Calculated properties

[PBEsol+SOC] BaMn₂Sn₂ (space group #139): density of states within about 0.2 eV of the Fermi level = 0.394 states/eV per atom, largest spin moment on one atom = 3.734 μB, largest orbital moment on one atom, in size = 0.017 μB
[vdW-DF3-opt1] TaCu2In (space group Fm-3m): density of states within about 0.2 eV of the Fermi level = 0.499 states/eV per atom, mean Fermi velocity = 3.534 10⁵ m/s
[OFR2] TiCoAgCu (space group P4mm), at 6 GPa: density of states within about 0.2 eV of the Fermi level = 0.897 states/eV per atom, mean Fermi velocity = 2.155 10⁵ m/s
[HSE] CaNb2Pt2 (space group I4/mmm): density of states within about 0.2 eV of the Fermi level = 0.605 states/eV per atom, elastic constant C11 = 144.4 GPa, elastic constant C12 = 116.4 GPa, elastic constant C13 = 126.2 GPa, elastic constant C33 = 207.0 GPa, elastic constant C44 = -4.49 GPa
[HISS+SOC] TaSnS₃Se (space group #156): density of states within about 0.2 eV of the Fermi level = 0.234 states/eV per atom
[HISS] TaW3Ru2 (space group Cmmm), on the lattice of TaW3Ag2: density of states within about 0.2 eV of the Fermi level = 0.657 states/eV per atom
[GGA-PBEsol] Ta₂ZrTiN₄ (space group #65) (remark: doubtful: the k-mesh, or the interpolation on it, may be too coarse): density of states within about 0.2 eV of the Fermi level = 0.377 states/eV per atom
[GGA-PBEsol] Cu₃SbS₄ (space group #215): density of states within about 0.2 eV of the Fermi level = 0.283 states/eV per atom, shear modulus (Hill average) = 25.59 GPa, Young's modulus (Hill average) = 69.53 GPa, elastic constant C11 = 104.5 GPa, elastic constant C12 = 70.92 GPa, elastic constant C44 = 33.95 GPa